{"formula": "bare (100) face of TiN", "case": "surface N atom (bonded to 5 Ti, and to C of the adsorbate; level with the adsorbate-free surface's top heavy atom) beside intact adsorbed CH2, adsorbed at a surface density of 0.86 × 10¹⁴ per cm²", "xc": "r²SCAN+rVV10", "length of the shortest nitrogen–titanium bond [Å]": 2.19, "N-Ti bond length (max) [Å]": 2.22, "surface–adsorbate N–C bond length [Å]": 1.46}